{"formula": "Nb₃Ta₅N₈", "sg": "Amm2, #38", "xc": "OFR2", "remark": "doubtful: it includes the strain energy of another functional's geometry", "enthalpy of mixing ΔH_mix from the P63/mmc end members NbN and TaN [meV/atom]": -3.700}